Formula & Space group & Theory & Magnitude of the lattice energy [kJ mol⁻¹] \\
\hline
triclinic diphosphorus tetrachloride & P$\bar{1}$ & rev-vdW-DF2 & 66.7 \\
tetragonal Si$_{2}$H$_{2}$S$_{3}$ & P$\bar{4}$2$_{1}$c & r2SCAN+D4 & 116.6 \\
monoclinic C$_{6}$O$_{3}$N$_{6}$ & P2$_{1}$ & r2SCAN+D4 & 105.2 \\
monoclinic HgC$_{4}$H$_{10}$S$_{2}$ & C2/c & r2SCAN+D4 & 119.3 \\
triclinic C$_{6}$H$_{4}$P$_{4}$N$_{2}$F$_{8}$ & P$\bar{1}$ & r2SCAN+D4 & 105.7 \\